PBEsol on HSE06 geometries gives a pair made of tantalum on the hafnium site and lutetium on the hafnium site in monoclinic hafnium oxide (P21/c) (charge +1, spin 1/2, about C1 symmetry, nucleus: Ta with 7 O at 1.91 to 2.21 Å, part of the defect, 3.71 Å from the atom with the most spin) (remark: transition-metal guests' couplings missed their lab check; the isotropic part lacks core polarization) an anisotropic hf constant b(¹⁸¹Ta) (defined by A∥ = a + 2b) of 0.07 MHz.
rev-vdW-DF2 gives an ordered monolayer of the thiol C8H18S (R-SH → RS* + ½ H2, R = octyl) on bare Ru(10-10) substrate (remark: not checked against measurements; a small difference, which magnifies errors) an incremental reaction energy per added molecule (3.49 → 4.36 nm⁻², negative if exothermic) of -3.0 eV.